Simulation summary

the reaction of WOFI$_{3}$ with HI to form WOI$_{4}$ and HF in the gas phase was studied in transition-state theory with Eckart tunneling on ωB97M-V//ωB97X-D3(BJ) (remark: this method missed its lab check on rates), where its base-10 logarithm of the high-pressure-limit probability of reaction per collision at 100 °C equals -12.9, its base-10 logarithm of the high-pressure-limit probability of reaction per collision at 200 °C equals -11.3, its base-10 logarithm of the high-pressure-limit probability of reaction per collision at 300 °C equals -10.1 and its base-10 logarithm of the high-pressure-limit probability of reaction per collision at 400 °C equals -9.3.
the gas-phase protolysis BHBr2 + H2 → BH2Br + HBr was studied in transition-state theory with Eckart tunneling on ωB97M-V//ωB97X-D3(BJ) (remark: this method missed its lab check on rates), where its base-10 logarithm of the high-pressure-limit probability of reaction per collision at 100 °C equals -19.8, its base-10 logarithm of the high-pressure-limit probability of reaction per collision at 200 °C equals -16.3, its base-10 logarithm of the high-pressure-limit probability of reaction per collision at 300 °C equals -14.0 and its base-10 logarithm of the high-pressure-limit probability of reaction per collision at 400 °C equals -12.4.
Within transition-state theory with Eckart tunneling on ωB97M-V//ωB97X-D3(BJ), the oxidative addition reaction Cu(acac)(g) + CH$_{3}$CH$_{2}$I(g) → Cu(C$_{2}$H$_{5}$)(acac)I(g) (acac: acetylacetonate) (remark: this method missed its lab check on rates; overstated, as the saddle lies below the reactants; may be far slower at low pressure; backside and radical paths weren't searched) is found to have a base-10 logarithm of the high-pressure-limit probability of reaction per collision at 100 °C of -2.4, a base-10 logarithm of the high-pressure-limit probability of reaction per collision at 200 °C of -3.0, a base-10 logarithm of the high-pressure-limit probability of reaction per collision at 300 °C of -3.4 and a base-10 logarithm of the high-pressure-limit probability of reaction per collision at 400 °C of -3.7.
the formation of W(N(CH$_{3}$)$_{2}$)(CH$_{3}$)$_{5}$ and SiH$_{3}$CH$_{3}$ from W(CH$_{3}$)$_{6}$ and SiH$_{3}$N(CH$_{3}$)$_{2}$ by gas-phase ligand exchange was studied in transition-state theory with Eckart tunneling on ωB97M-V//ωB97X-D3(BJ) (remark: not checked against measurements), where its base-10 logarithm of the high-pressure-limit probability of reaction per collision at 100 °C equals -29.4, its base-10 logarithm of the high-pressure-limit probability of reaction per collision at 200 °C equals -25.2, its base-10 logarithm of the high-pressure-limit probability of reaction per collision at 300 °C equals -22.4 and its base-10 logarithm of the high-pressure-limit probability of reaction per collision at 400 °C equals -20.4.
the gas-phase protolysis SiHF2N(CH3)2 + HF → SiF3N(CH3)2 + H2 was studied in transition-state theory with Eckart tunneling on ωB97M-V//ωB97X-D3(BJ) (remark: this method missed its lab check on rates), where its base-10 logarithm of the high-pressure-limit probability of reaction per collision at 100 °C equals -18.9, its base-10 logarithm of the high-pressure-limit probability of reaction per collision at 200 °C equals -16.0, its base-10 logarithm of the high-pressure-limit probability of reaction per collision at 300 °C equals -14.0 and its base-10 logarithm of the high-pressure-limit probability of reaction per collision at 400 °C equals -12.5.
the homogeneous gas reaction OsO$_{4}$ + HF → OsO$_{3}$(OH)F (addition route) was studied in transition-state theory with Eckart tunneling on ωB97M-V//ωB97X-D3(BJ) (remark: not checked against measurements; may be far slower at low pressure), where its base-10 logarithm of the high-pressure-limit probability of reaction per collision at 100 °C equals -15.4, its base-10 logarithm of the high-pressure-limit probability of reaction per collision at 200 °C equals -12.9, its base-10 logarithm of the high-pressure-limit probability of reaction per collision at 300 °C equals -11.3 and its base-10 logarithm of the high-pressure-limit probability of reaction per collision at 400 °C equals -10.1.
the gas-phase protolysis NbCp(CO)4 + HCl → NbCl(CO)4 + CpH was studied in transition-state theory with Eckart tunneling on ωB97M-V//ωB97X-D3(BJ) (remark: this method missed its lab check on rates; a lower saddle may exist), where its base-10 logarithm of the high-pressure-limit probability of reaction per collision at 100 °C equals -25.0, its base-10 logarithm of the high-pressure-limit probability of reaction per collision at 200 °C equals -20.6, its base-10 logarithm of the high-pressure-limit probability of reaction per collision at 300 °C equals -17.7 and its base-10 logarithm of the high-pressure-limit probability of reaction per collision at 400 °C equals -15.6.
the exchange reaction SiH$_{2}$F$_{2}$(g) + BH$_{3}$(g) → SiH$_{3}$F(g) + BH$_{2}$F(g) was studied in transition-state theory with Eckart tunneling on ωB97M-V//ωB97X-D3(BJ) (remark: not checked against measurements), where its base-10 logarithm of the high-pressure-limit probability of reaction per collision at 100 °C equals -11.0, its base-10 logarithm of the high-pressure-limit probability of reaction per collision at 200 °C equals -9.6, its base-10 logarithm of the high-pressure-limit probability of reaction per collision at 300 °C equals -8.6 and its base-10 logarithm of the high-pressure-limit probability of reaction per collision at 400 °C equals -7.9.
the gas-phase protolysis Ti(N(CH3)2)2Cl2 + HCl → Ti(N(CH3)2)Cl3 + HN(CH3)2 was studied in transition-state theory with Eckart tunneling on ωB97M-V//ωB97X-D3(BJ) (remark: this method missed its lab check on rates; overstated, as the saddle lies below the reactants), where its base-10 logarithm of the high-pressure-limit probability of reaction per collision at 100 °C equals -3.2, its base-10 logarithm of the high-pressure-limit probability of reaction per collision at 200 °C equals -3.4, its base-10 logarithm of the high-pressure-limit probability of reaction per collision at 300 °C equals -3.5 and its base-10 logarithm of the high-pressure-limit probability of reaction per collision at 400 °C equals -3.6.
Within transition-state theory with Eckart tunneling on ωB97M-V//ωB97X-D3(BJ), the gas-phase protolysis TaBr4F + HF → TaBr3F2 + HBr (remark: this method missed its lab check on rates) is found to have a base-10 logarithm of the high-pressure-limit probability of reaction per collision at 100 °C of -3.3, a base-10 logarithm of the high-pressure-limit probability of reaction per collision at 200 °C of -3.4, a base-10 logarithm of the high-pressure-limit probability of reaction per collision at 300 °C of -3.4 and a base-10 logarithm of the high-pressure-limit probability of reaction per collision at 400 °C of -3.4.
Within transition-state theory with Eckart tunneling on ωB97M-V//ωB97X-D3(BJ), the gas-phase abstraction NiCl2 + GeH3 → NiCl + GeH3Cl (remark: not checked against measurements; in ωB97M-V at 300 °C it's limited by collisions, so only an upper bound; overstated, as the saddle lies below the reactants) is found to have a base-10 logarithm of the high-pressure-limit probability of reaction per collision at 100 °C of 0.0, a base-10 logarithm of the high-pressure-limit probability of reaction per collision at 200 °C of 0.0, a base-10 logarithm of the high-pressure-limit probability of reaction per collision at 300 °C of 0.0 and a base-10 logarithm of the high-pressure-limit probability of reaction per collision at 400 °C of 0.0.
Within transition-state theory with Eckart tunneling on ωB97M-V//ωB97X-D3(BJ) (ωB97X-V for some structures), the gas-phase ligand exchange MoI4 + SiH2Cl2 → MoHI3 + SiHCl2I (remark: not checked against measurements) is found to have a base-10 logarithm of the high-pressure-limit probability of reaction per collision at 100 °C of -17.5, a base-10 logarithm of the high-pressure-limit probability of reaction per collision at 200 °C of -15.0, a base-10 logarithm of the high-pressure-limit probability of reaction per collision at 300 °C of -13.3 and a base-10 logarithm of the high-pressure-limit probability of reaction per collision at 400 °C of -12.1.
the protolysis of Ta(C5H5)(CO)4 with HCOOH in the gas phase, yielding Ta(HCOO)(CO)$_{4}$ + CpH was studied in transition-state theory with Eckart tunneling on ωB97M-V//ωB97X-D3(BJ) (remark: this method missed its lab check on rates), where its base-10 logarithm of the high-pressure-limit probability of reaction per collision at 100 °C equals -27.1, its base-10 logarithm of the high-pressure-limit probability of reaction per collision at 200 °C equals -22.7, its base-10 logarithm of the high-pressure-limit probability of reaction per collision at 300 °C equals -19.8 and its base-10 logarithm of the high-pressure-limit probability of reaction per collision at 400 °C equals -17.7.
the gas-phase ligand exchange Ru(acac)2(CO)2 + SiH(CH3)3 → RuH(acac)(CO)2 + Si(CH3)3(OC(CH3)(CHC(CH3)(O))) (acac: acetylacetonate) was studied in transition-state theory with Eckart tunneling on ωB97M-V//ωB97X-D3(BJ) (remark: not checked against measurements; part of the path wasn't followed, so the barrier may be higher), where its base-10 logarithm of the high-pressure-limit probability of reaction per collision at 100 °C equals -16.7, its base-10 logarithm of the high-pressure-limit probability of reaction per collision at 200 °C equals -14.5, its base-10 logarithm of the high-pressure-limit probability of reaction per collision at 300 °C equals -13.0 and its base-10 logarithm of the high-pressure-limit probability of reaction per collision at 400 °C equals -12.0.
Within transition-state theory with Eckart tunneling on ωB97M-V//ωB97X-D3(BJ), the gas-phase ligand exchange CoCl2 + SiH(CH3)3 → CoHCl + SiCl(CH3)3 (remark: not checked against measurements) is found to have a base-10 logarithm of the high-pressure-limit probability of reaction per collision at 100 °C of -11.0, a base-10 logarithm of the high-pressure-limit probability of reaction per collision at 200 °C of -9.6, a base-10 logarithm of the high-pressure-limit probability of reaction per collision at 300 °C of -8.7 and a base-10 logarithm of the high-pressure-limit probability of reaction per collision at 400 °C of -8.0.
the gas-phase abstraction Rh(acac)(cod) + CH3 → Rh(CH3C(O)CHC(CH2)O)(cod) + CH4 (acac: acetylacetonate, cod: 1,5-cyclooctadiene) was studied in transition-state theory with Eckart tunneling on ωB97M-V//ωB97X-D3(BJ) (remark: not checked against measurements), where its base-10 logarithm of the high-pressure-limit probability of reaction per collision at 100 °C equals -9.0, its base-10 logarithm of the high-pressure-limit probability of reaction per collision at 200 °C equals -8.1, its base-10 logarithm of the high-pressure-limit probability of reaction per collision at 300 °C equals -7.4 and its base-10 logarithm of the high-pressure-limit probability of reaction per collision at 400 °C equals -6.9.
Within transition-state theory with Eckart tunneling on ωB97M-V//ωB97X-D3(BJ), the gas-phase reaction Si(CH3)3(N(CH3)2) + SiCl(OSiH3)3 → SiCl(CH3)3 + Si(OSiH3)3(N(CH3)2) (second reactant: a molecular model of a chloride; surface modeled: silica) (remark: not checked against measurements; part of the path wasn't followed, so the barrier may be higher) is found to have a base-10 logarithm of the high-pressure-limit probability of reaction per collision at 100 °C of -22.1, a base-10 logarithm of the high-pressure-limit probability of reaction per collision at 200 °C of -19.4, a base-10 logarithm of the high-pressure-limit probability of reaction per collision at 300 °C of -17.5 and a base-10 logarithm of the high-pressure-limit probability of reaction per collision at 400 °C of -16.2.
the exchange reaction BBr$_{2}$CH$_{3}$(g) + Al(CH$_{3}$)$_{3}$(g) → BBr(CH$_{3}$)$_{2}$(g) + Al(CH$_{3}$)$_{2}$Br(g) was studied in transition-state theory with Eckart tunneling on ωB97M-V//ωB97X-D3(BJ) (remark: not checked against measurements; overstated, as the saddle lies below the reactants), where its base-10 logarithm of the high-pressure-limit probability of reaction per collision at 100 °C equals -5.2, its base-10 logarithm of the high-pressure-limit probability of reaction per collision at 200 °C equals -5.4, its base-10 logarithm of the high-pressure-limit probability of reaction per collision at 300 °C equals -5.4 and its base-10 logarithm of the high-pressure-limit probability of reaction per collision at 400 °C equals -5.4.
Within transition-state theory with Eckart tunneling on ωB97M-V//ωB97X-D3(BJ), the gas-phase protolysis MoCl5 + CH3CH2OH → Mo(CH3CH2O)Cl4 + HCl (remark: this method missed its lab check on rates) is found to have a base-10 logarithm of the high-pressure-limit probability of reaction per collision at 100 °C of -5.7, a base-10 logarithm of the high-pressure-limit probability of reaction per collision at 200 °C of -5.7, a base-10 logarithm of the high-pressure-limit probability of reaction per collision at 300 °C of -5.7 and a base-10 logarithm of the high-pressure-limit probability of reaction per collision at 400 °C of -5.7.
Within transition-state theory with Eckart tunneling on ωB97M-V//ωB97X-D3(BJ), the gas-phase protolysis Ru(C2H5)Cp(CO)2 + PH3 → Ru(PH2)Cp(CO)2 + C2H6 (remark: this method missed its lab check on rates; part of the path wasn't followed, so the barrier may be higher) is found to have a base-10 logarithm of the high-pressure-limit probability of reaction per collision at 100 °C of -32.0, a base-10 logarithm of the high-pressure-limit probability of reaction per collision at 200 °C of -26.2, a base-10 logarithm of the high-pressure-limit probability of reaction per collision at 300 °C of -22.3 and a base-10 logarithm of the high-pressure-limit probability of reaction per collision at 400 °C of -19.6.
Within transition-state theory with Eckart tunneling on ωB97M-V//ωB97X-D3(BJ), the reaction of PtClI(CO)$_{2}$ with HI to form PtI$_{2}$(CO)$_{2}$ and HCl in the gas phase (remark: this method missed its lab check on rates) is found to have a base-10 logarithm of the high-pressure-limit probability of reaction per collision at 100 °C of -10.8, a base-10 logarithm of the high-pressure-limit probability of reaction per collision at 200 °C of -9.4, a base-10 logarithm of the high-pressure-limit probability of reaction per collision at 300 °C of -8.5 and a base-10 logarithm of the high-pressure-limit probability of reaction per collision at 400 °C of -7.9.
Within transition-state theory with Eckart tunneling on ωB97M-V//ωB97X-D3(BJ), the gas-phase ligand exchange RhCl(CO)2 + SiF4 → RhF(CO)2 + SiClF3 (remark: not checked against measurements; in ωB97M-V at 300 °C it's limited by the products' separation, so only an upper bound; overstated, as the saddle lies below the reactants) is found to have a base-10 logarithm of the high-pressure-limit probability of reaction per collision at 100 °C of -15.7, a base-10 logarithm of the high-pressure-limit probability of reaction per collision at 200 °C of -12.2, a base-10 logarithm of the high-pressure-limit probability of reaction per collision at 300 °C of -9.9 and a base-10 logarithm of the high-pressure-limit probability of reaction per collision at 400 °C of -8.3.
the exchange reaction GaF$_{3}$(g) + SiH(CH$_{3}$)$_{3}$(g) → GaHF$_{2}$(g) + SiF(CH$_{3}$)$_{3}$(g) was studied in transition-state theory with Eckart tunneling on ωB97M-V//ωB97X-D3(BJ) (remark: not checked against measurements; overstated, as the saddle lies below the reactants), where its base-10 logarithm of the high-pressure-limit probability of reaction per collision at 100 °C equals -2.2, its base-10 logarithm of the high-pressure-limit probability of reaction per collision at 200 °C equals -2.8, its base-10 logarithm of the high-pressure-limit probability of reaction per collision at 300 °C equals -3.2 and its base-10 logarithm of the high-pressure-limit probability of reaction per collision at 400 °C equals -3.5.
Within transition-state theory with Eckart tunneling on ωB97M-V//ωB97X-D3(BJ), the gas-phase ligand exchange Rh(C2H4)2(acac) + SiH3N(CH3)2 → Rh(N(CH3)2)(C2H4)2 + SiH3OC(CH3)(CHC(CH3)(O)) (acac: acetylacetonate) (remark: not checked against measurements; in ωB97M-V at 300 °C it's limited by the products' separation, so only an upper bound) is found to have a base-10 logarithm of the high-pressure-limit probability of reaction per collision at 100 °C of -21.3, a base-10 logarithm of the high-pressure-limit probability of reaction per collision at 200 °C of -16.6, a base-10 logarithm of the high-pressure-limit probability of reaction per collision at 300 °C of -13.6 and a base-10 logarithm of the high-pressure-limit probability of reaction per collision at 400 °C of -12.1.
Within transition-state theory with Eckart tunneling on ωB97M-V//ωB97X-D3(BJ), the reaction of AlH(CH$_{3}$)$_{2}$ with CH$_{3}$SH to form AlH(CH$_{3}$S)(CH$_{3}$) and CH$_{4}$ in the gas phase (remark: this method missed its lab check on rates) is found to have a base-10 logarithm of the high-pressure-limit probability of reaction per collision at 100 °C of -8.0, a base-10 logarithm of the high-pressure-limit probability of reaction per collision at 200 °C of -7.5, a base-10 logarithm of the high-pressure-limit probability of reaction per collision at 300 °C of -7.1 and a base-10 logarithm of the high-pressure-limit probability of reaction per collision at 400 °C of -6.8.
the gas-phase protolysis Al(CH3)2(NH2) + NH3 → Al(CH3)(NH2)2 + CH4 was studied in transition-state theory with Eckart tunneling on ωB97M-V//ωB97X-D3(BJ) (remark: this method missed its lab check on rates), where its base-10 logarithm of the high-pressure-limit probability of reaction per collision at 100 °C equals -9.0, its base-10 logarithm of the high-pressure-limit probability of reaction per collision at 200 °C equals -8.0, its base-10 logarithm of the high-pressure-limit probability of reaction per collision at 300 °C equals -7.2 and its base-10 logarithm of the high-pressure-limit probability of reaction per collision at 400 °C equals -6.7.
the exchange reaction SiH$_{3}$N(CH$_{3}$)$_{2}$(g) + BBr$_{3}$(g) → SiH$_{2}$BrN(CH$_{3}$)$_{2}$(g) + BHBr$_{2}$(g) was studied in transition-state theory with Eckart tunneling on ωB97M-V//ωB97X-D3(BJ) (remark: not checked against measurements), where its base-10 logarithm of the high-pressure-limit probability of reaction per collision at 100 °C equals -9.6, its base-10 logarithm of the high-pressure-limit probability of reaction per collision at 200 °C equals -9.0, its base-10 logarithm of the high-pressure-limit probability of reaction per collision at 300 °C equals -8.5 and its base-10 logarithm of the high-pressure-limit probability of reaction per collision at 400 °C equals -8.2.
the gas-phase abstraction Ta((CH3)3CN)(N(CH3)2)3 + OH → Ta(CH3C(CH2)(CH3)N)(N(CH3)2)3 + H2O was studied in transition-state theory with Eckart tunneling on ωB97M-V//ωB97X-D3(BJ) (remark: not checked against measurements; overstated, as the saddle lies below the reactants; the pair may be trapped as a complex), where its base-10 logarithm of the high-pressure-limit probability of reaction per collision at 100 °C equals -3.1, its base-10 logarithm of the high-pressure-limit probability of reaction per collision at 200 °C equals -3.3, its base-10 logarithm of the high-pressure-limit probability of reaction per collision at 300 °C equals -3.4 and its base-10 logarithm of the high-pressure-limit probability of reaction per collision at 400 °C equals -3.4.
the oxidative addition reaction Mo(C$_{6}$H$_{6}$)(CO)$_{2}$ + CH$_{3}$CH$_{2}$I → Mo(C$_{2}$H$_{5}$)(C$_{6}$H$_{6}$)I(CO)$_{2}$ in the gas phase was studied in transition-state theory with Eckart tunneling on ωB97M-V//ωB97X-D3(BJ) (remark: this method missed its lab check on rates; may be far slower at low pressure; backside and radical paths weren't searched), where its base-10 logarithm of the high-pressure-limit probability of reaction per collision at 100 °C equals -10.2, its base-10 logarithm of the high-pressure-limit probability of reaction per collision at 200 °C equals -9.4, its base-10 logarithm of the high-pressure-limit probability of reaction per collision at 300 °C equals -8.8 and its base-10 logarithm of the high-pressure-limit probability of reaction per collision at 400 °C equals -8.3.
Within transition-state theory with Eckart tunneling on ωB97M-V//ωB97X-D3(BJ), the reaction of SiHCl$_{3}$ with CH$_{3}$CH$_{2}$OH to form SiCl$_{3}$OCH$_{2}$CH$_{3}$ and H$_{2}$ in the gas phase (remark: this method missed its lab check on rates) is found to have a base-10 logarithm of the high-pressure-limit probability of reaction per collision at 100 °C of -20.6, a base-10 logarithm of the high-pressure-limit probability of reaction per collision at 200 °C of -17.6, a base-10 logarithm of the high-pressure-limit probability of reaction per collision at 300 °C of -15.6 and a base-10 logarithm of the high-pressure-limit probability of reaction per collision at 400 °C of -14.1.
the reaction of In(CH$_{3}$)$_{3}$ with PH$_{3}$ to form In(CH$_{3}$)$_{2}$(PH$_{2}$) and CH$_{4}$ in the gas phase was studied in transition-state theory with Eckart tunneling on ωB97M-V//ωB97X-D3(BJ) (remark: this method missed its lab check on rates), where its base-10 logarithm of the high-pressure-limit probability of reaction per collision at 100 °C equals -20.7, its base-10 logarithm of the high-pressure-limit probability of reaction per collision at 200 °C equals -17.4, its base-10 logarithm of the high-pressure-limit probability of reaction per collision at 300 °C equals -15.2 and its base-10 logarithm of the high-pressure-limit probability of reaction per collision at 400 °C equals -13.5.
the formation of SiHI$_{2}$ and NH$_{3}$ from SiH$_{2}$I$_{2}$ and NH$_{2}$ via gas-phase abstraction was studied in transition-state theory with Eckart tunneling on ωB97M-V//ωB97X-D3(BJ), where its base-10 logarithm of the high-pressure-limit probability of reaction per collision at 100 °C equals -5.0, its base-10 logarithm of the high-pressure-limit probability of reaction per collision at 200 °C equals -4.7, its base-10 logarithm of the high-pressure-limit probability of reaction per collision at 300 °C equals -4.5 and its base-10 logarithm of the high-pressure-limit probability of reaction per collision at 400 °C equals -4.4.